r²SCAN gives tetragonal ordered In0.5Al0.5P (I-42d) (under biaxial strain of -1.5% in the (001) plane) (remark: without LO-TO splitting) an ω_max(Γ) of 450 cm⁻¹.

LDA gives CsCdTlCl6 (P312) (remark: without LO-TO splitting) an ω_max(Γ) of 252 cm⁻¹.

r²SCAN gives rhombohedral Al4ZnAs4S (R3m) (under biaxial strain of +1.6% in the (0001) plane) (remark: without LO-TO splitting) an ω_max(Γ) of 448 cm⁻¹.

GGA-PBEsol gives hexagonal Sc2CSb (P6_3/mmc) (remark: without LO-TO splitting) an ω_max(Γ) of 532 cm⁻¹.